Computed values

HfCs2O3 in #63; HSE; formation energy: -2.5 eV atom⁻¹
CuRh2Ti in #123; r²SCAN; formation energy: -0.6 eV atom⁻¹
Al2PbS4 in #97; GGA-PBEsol; formation energy: -0.9 eV atom⁻¹
Ni3Sb2Se2 in #166; r²SCAN; formation energy: -0.3 eV atom⁻¹
ordered Hg0.4Cd0.6Cl2 in #166; r²SCAN+rVV10; formation energy: -1.1 eV atom⁻¹
Rb3Li5GeO6 in Cccm; r²SCAN; formation energy: -1.9 eV atom⁻¹
Hf5GaN6 in #166; r²SCAN; formation energy: -1.6 eV atom⁻¹
TmAsS in #62; r²SCAN; formation energy: -1.8 eV atom⁻¹
Ta4SiTe4 in Ibam; r²SCAN; formation energy: -0.6 eV atom⁻¹
SnO2 in #62; r²SCAN; formation energy: -1.8 eV atom⁻¹; vs experiment: SnO2 (P42/mnm): formation enthalpy -570 kJ/mol
Sc2O2S in #194; r²SCAN+rVV10; formation energy: -3.4 eV atom⁻¹; vs experiment: formation enthalpy -1828 kJ/mol (hexagonal, 298 K)
Ca3Ag2K2Br10 in #12; r²SCAN+rVV10; formation energy: -1.8 eV atom⁻¹
cubic perovskite SrLiF3; r²SCAN+rVV10; formation energy: -3.8 eV atom⁻¹
HfCu2GeS4 in #8; r²SCAN; formation energy: -0.8 eV atom⁻¹
Ru2YSi2 in #139; r²SCAN; formation energy: -1.0 eV atom⁻¹
AgLiO2 in #67; r²SCAN; formation energy: -0.9 eV atom⁻¹
PdLi2H2 in #139; r²SCAN; formation energy: -0.5 eV atom⁻¹
Ir3Ge5Si2 in #139; r²SCAN; formation energy: -0.3 eV atom⁻¹
HfGeAs in P4/nmm; r²SCAN; formation energy: -0.7 eV atom⁻¹
Hf3Si7 in #63; r²SCAN; formation energy: -0.5 eV atom⁻¹
TaGeSb in #129; r²SCAN; formation energy: -0.2 eV atom⁻¹
PbI2 in #194; r²SCAN+rVV10; formation energy: -0.7 eV atom⁻¹; vs experiment: PbI2 (trigonal, P-3m1): formation enthalpy -175.5 kJ/mol (298 K)
ZrNCl in #164; r²SCAN+D4; formation energy: -1.9 eV atom⁻¹
Ni4GeSi in Pmn21; r²SCAN; formation energy: -0.4 eV atom⁻¹
Ir2RbB2 in #139; r²SCAN; formation energy: -0.3 eV atom⁻¹
AuYSb in #216; r²SCAN; formation energy: -0.8 eV atom⁻¹
PdNa2Cl4 in #14; r²SCAN+rVV10; formation energy: -1.5 eV atom⁻¹
SrNaPO4 in #12; r²SCAN+rVV10; formation energy: -2.9 eV atom⁻¹
LaMgSi in Pnma; r²SCAN; formation energy: -0.6 eV atom⁻¹
Pd8NbTi in #38; r²SCAN; formation energy: -0.5 eV atom⁻¹
LiKO in #129; optB86b-vdW; formation energy: -1.6 eV atom⁻¹
rock-salt TiC in Fm-3m; GGA-PBE; formation energy: -0.8 eV atom⁻¹; vs experiment: formation enthalpy -183.8 kJ/mol, or -0.9525 eV/atom (face-centred cubic, 298 K)